[rMS-RPBEl] ordered Cs₀.₅Rb₁.₅Te [#115]: m_e* = 0.36 mₑ
[PBEsol] SrCuO₆I [#149] (remark: doubtful): m_h* (harmonic average over directions) = 3.801 mₑ